Simulation summary

anatase TiO2 with 1 Y for Ti and 1 F for O in 16 formula units, lowest arrangement found, stress-free, space group Pm, the ideal anatase cell's axes a ≤ b by PBEsol on r2SCAN+rVV10 geometries (remark: not checked against measurements) => average Born effective charge of O along the a axis -3.05 e, average Born effective charge of O along the b axis -3.22 e, mean cc component of the Born effective charge tensor of O -2.81 e, average Born effective charge of F along the a axis -3.49 e, average Born effective charge of F along the b axis -0.88 e, mean cc component of the Born effective charge tensor of F -0.94 e
a free-standing (001) film of 6 cation layers cut from monoclinic (P21/c) HfO2, at +1.5% biaxial strain, bare by r2SCAN+rVV10 (remark: the same calculation in HSE06 missed its lab check; the k-mesh can miss a band edge) => mean bulk-based ionization potential (IP) of the top and bottom surfaces 7.67 eV